Computed values

With MACE-MPA-0 (machine-learned potential), we obtain for InAlPSb (P3m1) a ΔEf of -0.24 eV/atom. With GGA-PBEsol, we obtain for Co2PdPtNi4 (P2/m) ((2,2) superlattice) a ΔEf of 0.03 eV/atom. With PET-MAD-S 1.6 (machine-learned potential), we obtain for Cd4BiAsCl2 (P3m1) ((1,1) superlattice) a ΔEf of -0.41 eV/atom. Calculations on LaScNb2O8 (Cm) with r2SCAN+D3(BJ)-ATM (remark: doubtful: it includes the strain energy of another functional's geometry) yield a ΔEf of -3.31 eV/atom. With GGA-PBEsol, we obtain for FeW (P4/nmm) ((2,2) superlattice) (remark: not the ground state) a ΔEf of 0.12 eV/atom. Calculations on MoWN2 (P3m1) ((2,2) superlattice) with r²SCAN yield a ΔEf of -0.40 eV/atom. Calculations on Ba2AsPBr2 (Pc) ((2,2) superlattice) with WC (remark: doubtful: it includes the strain energy of another functional's geometry) yield a ΔEf of -1.14 eV/atom. Calculations on InGaSb2 (P3m1) ((3,3) superlattice) with PET-OMat-S (machine-learned potential) yield a ΔEf of -0.10 eV/atom.